{"compound": "ZnS", "space_group": "P3m1", "system": "+1.6% biaxial strain in the (0001) plane", "method": "r²SCAN", "E(ε) − E(0) [meV/atom]": 4.917, "direction-averaged in-plane stress σip (positive for tension) [GPa]": 2.460}
{"compound": "Zr2AgAuZn2", "space_group": "P-6m2", "method": "rVV10", "N(E) within ~0.2 eV of EF [states/eV per atom]": 0.583}
{"compound": "Ga2NAs", "space_group": "P3m1", "system": "+1% biaxial strain in the (0001) plane", "method": "HISS", "calculated E_gap [eV]": 0.00}
{"compound": "Sc₄SiGe₃", "space_group": "Cm, No. 8", "method": "r²SCAN", "mean Si–neighbor distance (2 nearest neighbors) [Å]": 2.525, "mean Ge–neighbor distance (2 nearest neighbors) [Å]": 2.574}
{"compound": "ZrPtAg", "space_group": "I4mm", "method": "r²SCAN", "bulk modulus B0 [GPa]": 155}
{"compound": "copper germanium telluride", "space_group": "Imm2, No. 44", "system": "-1.5% [001] uniaxial strain", "method": "PET-OMat-S (machine-learned potential)", "remark": "without LO-TO splitting", "highest-frequency Γ mode without LO–TO splitting [cm⁻¹]": 208}
{"compound": "Cd₂Zn₂S₃Se", "space_group": "Amm2, No. 38", "method": "PET-MAD-S 1.6 (machine-learned potential)", "E_f [eV per atom]": -0.88}
{"compound": "CaGeF6", "space_group": "Fm-3m", "system": "on the lattice of CaTiF6", "method": "HSE06+BSE", "electron–hole binding energy of the lowest direct excitonic state [eV]": 3.228, "optical gap (lowest bright exciton) [eV]": 6.175, "refractive index n at 589 nm with electron-hole interaction": 1.427}
{"compound": "RuPdP", "space_group": "F4̄3m, No. 216", "method": "SOGGA", "bulk modulus B0 [GPa]": 246}
{"compound": "InGa₄PAs₄", "space_group": "R3m, No. 160", "method": "HSE", "atomic volume [Å^3/atom]": 23.5}
{"compound": "RbBa₂TaO₅", "space_group": "Immm, No. 71", "method": "GW (G₀W₀@HSE06)", "calculated E_gap [eV]": 5.07}
{"compound": "Mn₃CdN", "space_group": "Pm3̄m, No. 221", "method": "PET-OMat-S (machine-learned potential)", "remark": "not the ground state", "atomic volume [Å^3/atom]": 12.9}
{"compound": "HfMoN", "space_group": "P4/nmm, No. 129", "method": "WC", "E_f [eV per atom]": -1.44}
{"compound": "LaCoP", "space_group": "I41md", "system": "-1.6% biaxial strain in the (001) plane", "method": "PET-OMat-S (machine-learned potential)", "atomic volume [Å^3/atom]": 18.7}
{"compound": "BaSrF₂", "space_group": "R3̄m, No. 166", "system": "+3% (0001) biaxial strain", "method": "PET-MAD-S 1.6 (machine-learned potential)", "remark": "without LO-TO splitting", "highest-frequency Γ mode without LO–TO splitting [cm⁻¹]": 275}
{"compound": "Al4HfTiO10", "space_group": "Amm2", "method": "BEEF-vdW", "calculated E_gap [eV]": 3.16}
{"compound": "Cd₃ZnSe₃Te", "space_group": "Pm, No. 6", "system": "(010)-plane biaxial strain: -2.4%, cell clamped out of plane", "method": "HSE", "calculated E_gap [eV]": 1.76}
{"compound": "Au₂AsPO₈", "space_group": "C2, No. 5", "method": "DD-r2SCANH", "calculated E_gap [eV]": 4.65}
{"compound": "Ba₃SrAg₄Se₆", "space_group": "Cm, No. 8", "system": "-1.5% (100) biaxial strain", "method": "GGA-PBEsol", "E(ε) − E(0) [meV/atom]": 3.411, "direction-averaged in-plane stress σip (positive for tension) [GPa]": -1.409}
{"compound": "In₂Al₂As₃P", "space_group": "Amm2, No. 38", "method": "GGA-PBEsol", "E_f [eV per atom]": -0.32}
{"compound": "CaF2-type platinum dialuminide", "method": "PET-MAD-S 1.6 (machine-learned potential)", "lowest optical phonon frequency at Γ (imaginary shown as negative) [cm⁻¹]": 231.8}
{"compound": "BAl3P2As2", "space_group": "Pmm2", "method": "DFT-LDA", "atomic volume [Å^3/atom]": 18.9}
{"compound": "MgCd₂HgTe₄", "space_group": "P4̄2m, No. 111", "method": "GGA-PBEsol", "atomic volume [Å^3/atom]": 34.0}
{"compound": "Cu₇In", "space_group": "Fm3̄m, No. 225", "method": "r²SCAN", "electrical resistivity at 300 K [μΩ-cm]": 3.9}
{"compound": "ScIrSi₃", "space_group": "I4mm, No. 107", "method": "PET-OMat-S (machine-learned potential)", "elastic constant C44 [GPa]": 38.72, "polycrystalline Poisson's ratio ν (Hill average)": 0.383, "longitudinal acoustic velocity (polycrystalline average) [km s⁻¹]": 5.144, "aggregate shear-wave velocity VS [km s⁻¹]": 2.243, "ΘD (elastic) [K]": 296.6}
{"compound": "NaIrS₂", "space_group": "R3̄m, No. 166", "method": "RPA@r2SCAN", "E_f [eV per atom]": -0.89}
{"compound": "AlB₃P₂Sb₂", "space_group": "Cmm2, No. 35", "method": "r²SCAN", "bulk modulus B0 [GPa]": 105}
{"compound": "Al₄P₃Sb", "space_group": "P3m1, No. 156", "method": "PBE0-1/3", "atomic volume [Å^3/atom]": 22.3}
{"compound": "Mg2SnS3O", "space_group": "Cm", "method": "r2SCAN+D3(BJ)", "calculated E_gap [eV]": 0.75}
{"compound": "CsHgBrI₂", "space_group": "P2₁/m, No. 11", "method": "PBEsol+D3(BJ)", "remark": "doubtful: it includes the strain energy of another functional's geometry", "E_f [eV per atom]": -1.18}
{"compound": "BaPdZnIn", "space_group": "R3m", "method": "PET-MAD-S 1.6 (machine-learned potential)", "lowest optical phonon frequency at Γ (imaginary shown as negative) [cm⁻¹]": 67.03}
{"compound": "NbReSSe₃", "space_group": "P3m1, No. 156", "method": "HSE06+D3(BJ)", "calculated E_gap [eV]": 0.00}